Compound & Case & Functional & Remark & ¹⁷O QCC (C_Q) [MHz] \\
\hline
amorphous InGaZnO4 (cooled at 270 K/ps) & O atom (bonded to 4 In at 2.18 to 2.27 Å), defect-free, quenched sample 8 & HSE06 on r²SCAN geometries & such values missed their lab check; a learned potential made the glass & -2.18 \\